Computed values

- Nb substituting for one Si atom at a depth of 0.3 Å in Ni/Si-terminated NiSi(111), axis convention b < a < c, Nb relaxes away from the substitutional site: r²SCAN+rVV10 on rescaled rev-vdW-DF2 geometries (remark: the same calculation in rev-vdW-DF2 missed its lab check on pure metals) substitution energy (Nb taken from solid Nb, Si returned to solid Si) 0.92 eV, segregation energy (from the like site 4.9 Å deep, negative if this site is favored) -0.75 eV
- Si in place of one Mo atom 4.6 Å below the Mo/Si-terminated tetragonal MoSi2(110) surface: BEEF-vdW on rescaled rev-vdW-DF2 geometries (remark: the same calculation in rev-vdW-DF2 missed its lab check on pure metals) substitution energy (Si taken from solid Si, Mo returned to solid Mo) 4.61 eV
- Ni in place of one Rh atom in the top plane of the stepped Rh(211) surface: RPBE on rescaled rev-vdW-DF2 geometries (remark: the same calculation in rev-vdW-DF2 missed its lab check on pure metals) substitution energy (Ni taken from ferromagnetic solid Ni, Rh returned to solid Rh) -0.09 eV, segregation energy (from the like site 4.5 Å deep, negative if this site is favored) -0.28 eV
- Mo(110) with one top-layer Mo atom replaced by Hf: BEEF-vdW on rescaled rev-vdW-DF2 geometries (remark: the same calculation in rev-vdW-DF2 missed its lab check on pure metals) substitution energy (Hf taken from solid Hf, Mo returned to solid Mo) -1.02 eV, segregation energy (from the like site 4.4 Å deep, negative if this site is favored) -0.55 eV